First-principles data

[r²SCAN+rVV10] Ta2Se3(10-1) (P21/m) on zinc pyrovanadate (110) (C2/m) (remark: this method failed a lab check: work of separation): W_sep = 0.550 J m-2
[r²SCAN+rVV10] Pmc21 AlGaN2(110) [wurtzite (10-10)] on P21/c Ba2Bi2O5(100): W_sep = 1.27 J m-2, shortest distance across the interface = 1.86 Å, interface dipole Δ = 1.52 eV